| Compound | Space group | Case | Functional | Remark | Result |
|---|---|---|---|---|---|
| HfO4Zr | Pc, No. 7 | oxygen vacancy paired with scandium incorporated on the hafnium sublattice, polar orthorhombic phase, Hf and Zr in alternate (001) planes, charge +2, spin 1/2, on the O site with 2 Hf and 1 Zr at a mean 2.11 Å, about C1 symmetry, nucleus: O with 1 Hf at 2.06 Å, 1 Sc at 2.10 Å and 1 Zr at 2.20 Å, 2.72 Å from the atom with the most spin | DD-PBE0 on HSE06 geometries | the sign means little, as η is near 1 | ¹⁷O quadrupolar coupling constant C_Q 1.01 MHz |
| HfO2 | Pca2_1, No. 29 | nitrogen incorporated on the oxygen sublattice paired with aluminum incorporated on the hafnium sublattice, charge -1, spin 1/2, on the O site with 3 Hf at a mean 2.10 Å, about C1 symmetry, nucleus: O with 1 Al at 1.99 Å and 2 Hf at 2.01 to 2.12 Å, 2.63 Å from the atom with the most spin | HSE06 hybrid DFT | the electron may be partly the host's own; the sign means little, as η is near 1 | ¹⁷O quadrupolar coupling constant C_Q 1.71 MHz; η_EFG 0.99 |
| monoclinic ZrO2 | P21/c | Ni on Zr's site, charge +2, spin 1, about C1 symmetry, nucleus: O with 3 Zr at 2.03 to 2.21 Å, 2.79 Å from the atom with the most spin | DD-PBE0 on HSE06 geometries | a lower, rearranged state exists; the sign means little, as η is near 1 | ¹⁷O quadrupolar coupling constant C_Q -1.18 MHz |
| alpha-Al2O3 | R-3c, No. 167 | silicon incorporated on the aluminum sublattice paired with nitrogen incorporated on the oxygen sublattice, charge -1, spin 1/2, about C1 symmetry, nucleus: O with 3 Al at 1.78 to 1.90 Å, 2.36 Å from the atom with the most spin | r²SCAN on HSE06 geometries | this charge is never the stable one | ¹⁷O quadrupolar coupling constant C_Q 2.28 MHz; atomic spin population (Voronoi partitioning) 0.070 electrons |
| zincite (OZn) | - | sulfur incorporated on the oxygen sublattice paired with sodium incorporated on the zinc sublattice, charge 0, spin 1/2, about C3v symmetry, nucleus: O with 4 Zn at 1.96 to 1.98 Å, 3.21 Å from the atom with the most spin, mean of 3 alike | r²SCAN on HSE06 geometries | this charge is never the stable one; the sign means little, as η is near 1 | ¹⁷O quadrupolar coupling constant C_Q -0.69 MHz |
| rock-salt MgO | - | oxygen vacancy paired with scandium incorporated on the magnesium sublattice, charge 0, spin 1/2, about C2v symmetry, nucleus: O with 5 Mg at 2.03 to 2.14 Å and 1 Sc at 2.21 Å, 2.21 Å from the atom with the most spin, mean of 2 alike | r²SCAN on HSE06 geometries | - | ¹⁷O quadrupolar coupling constant C_Q -0.74 MHz; atomic spin population (Voronoi partitioning) 0.047 electrons |
| rutile O2Ti | - | gallium incorporated on the titanium sublattice paired with aluminum incorporated on the titanium sublattice, charge -1, spin 1/2, about C1 symmetry, nucleus: O with 3 Ti at 1.94 to 1.98 Å, 2.73 Å from the atom with the most spin, mean of 2 alike | r²SCAN on HSE06 geometries | this charge is never the stable one | ¹⁷O quadrupolar coupling constant C_Q 1.51 MHz; atomic spin population (Voronoi partitioning) 0.025 electrons |
| alpha-quartz SiO2 | P3221 | Os on Si's site, charge -1, spin 3/2, about C2 symmetry, nucleus: O with 1 Si at 1.60 Å and 1 Os at 1.94 Å, 1.94 Å from the atom with the most spin, mean of 2 alike | PBEsol on HSE06 geometries | the sign means little, as η is near 1 | ¹⁷O quadrupolar coupling constant C_Q -3.65 MHz |
| beta-Ga2O3 | - | lithium incorporated on the gallium sublattice, charge +1, spin 3/2, on the Ga site with 4 O at a mean 1.84 Å, about Cs symmetry, nucleus: O with 2 Ga at 1.89 to 2.01 Å and 1 Li at 1.92 Å, 2.98 Å from the atom with the most spin, mean of 2 alike | r²SCAN on HSE06 geometries | the ground state is unsure | ¹⁷O quadrupolar coupling constant C_Q -10.6 MHz; atomic spin population (Voronoi partitioning) 0.744 electrons |
| cubic O3Y2 | - | copper incorporated on the yttrium sublattice, charge +2, spin 1, on the Y site with 6 O at a mean 2.28 Å, about C1 symmetry, nucleus: O with 4 Y at 2.24 to 2.33 Å, 2.8 Å from the atom with the most spin | r²SCAN on HSE06 geometries | a lower, rearranged state exists | ¹⁷O quadrupolar coupling constant C_Q -1.32 MHz; atomic spin population (Voronoi partitioning) 0.062 electrons |
| A-La2O3 | - | nickel incorporated on the lanthanum sublattice, charge +1, spin 2, about Cs symmetry, nucleus: O with 1 Ni at 1.87 Å and 3 La at 2.52 to 2.62 Å, 1.87 Å from the atom with the most spin | r²SCAN on HSE06 geometries | a lower, rearranged state exists | ¹⁷O quadrupolar coupling constant C_Q -3.58 MHz; atomic spin population (Voronoi partitioning) 0.264 electrons |
| HfSiO4 | I41/amd | La on Hf's site next to Si on Hf's site, charge -2, spin 1/2, about C1 symmetry, nucleus: O with 1 Si at 1.63 Å and 1 Hf at 2.09 Å, 2.2 Å from the atom with the most spin | r²SCAN on HSE06 geometries | the sign means little, as η is near 1 | ¹⁷O quadrupolar coupling constant C_Q 2.99 MHz |
| alpha-quartz GeO2 | - | oxygen vacancy paired with fluorine incorporated on the oxygen sublattice, charge 0, spin 1/2, about C1 symmetry, nucleus: O with 2 Ge at 1.76 to 1.77 Å, 4.38 Å from the atom with the most spin | r²SCAN on HSE06 geometries | this charge is never the stable one | ¹⁷O quadrupolar coupling constant C_Q -6.79 MHz; atomic spin population (Voronoi partitioning) 0.047 electrons |
| rutile SnO2 | P42/mnm | Mn on Sn's site, charge 0, spin 3/2, about D2h symmetry, nucleus: O with 3 Sn at 2.06 to 2.08 Å, 4.62 Å from the atom with the most spin, mean of 2 alike | r²SCAN on HSE06 geometries | - | ¹⁷O quadrupolar coupling constant C_Q 6.58 MHz; atomic spin population (Voronoi partitioning) -0.004 electrons |